rhombohedral RhIr2Sc4 (R-3m), (0001) facet, 7.3-Å-thick slab by DFT-r2SCAN => electronic density of states near the Fermi level (within about 0.2 eV) 0.593 states/eV per atom
BaPdAg2 (R-3m), (11-20) surface, 9.3 Å film by DFT-r2SCAN => electronic density of states near the Fermi level (within about 0.2 eV) 0.500 states/eV per atom
tetragonal SnCu2Sc2 (P4/mbm), (101) facet, 7.8-Å-thick slab by DFT-PBEsol => electronic density of states near the Fermi level (within about 0.2 eV) 0.689 states/eV per atom
tetragonal Ag5Au4 (I4/mmm), (110) facet, 6.1-Å-thick slab by DFT-r2SCAN (remark: doubtful: the k-mesh, or the interpolation on it, may be too coarse) => electronic density of states near the Fermi level (within about 0.2 eV) 0.316 states/eV per atom
tetragonal AlGaPt2Sr (I-4m2) by r2SCAN+SOC => electronic density of states near the Fermi level (within about 0.2 eV) 0.437 states/eV per atom
L12 Ir3Ti (Pm-3m), (111) facet, 8.9-Å-thick slab by DFT-PBEsol => electronic density of states near the Fermi level (within about 0.2 eV) 1.174 states/eV per atom
TiRhCu (I4mm) by AM05 => electronic density of states near the Fermi level (within about 0.2 eV) 0.515 states/eV per atom, mean magnitude of the group velocity on the Fermi surface 2.792 10⁵ m/s
CoNi2Al4 (R-3m), (0001) surface, 12.9 Å film by DFT-HSE06 => electronic density of states near the Fermi level (within about 0.2 eV) 0.125 states/eV per atom
Y2InP (R-3m), (11-20) surface, 3.9 Å film by WC (remark: doubtful) => electronic density of states near the Fermi level (within about 0.2 eV) 0.831 states/eV per atom
tetragonal WHfO4 (P4/nmm), (100) facet, 5.3-Å-thick slab by DFT-PBEsol (remark: doubtful: the cells may differ in a second way, such as a distortion that only some of them made, so their differences needn't come from the stated change) => electronic density of states near the Fermi level (within about 0.2 eV) 0.578 states/eV per atom
TaNiAl2 (P4/mmm), (110) surface, 10.0 Å film by DFT-r2SCAN => electronic density of states near the Fermi level (within about 0.2 eV) 0.445 states/eV per atom
cubic SnFeRuZr (F-43m), (110) facet, 6.7-Å-thick slab by DFT-PBEsol (remark: doubtful) => electronic density of states near the Fermi level (within about 0.2 eV) 1.077 states/eV per atom, degree of spin polarisation around EF -38.15 %, max. atomic spin moment ms 1.969 μB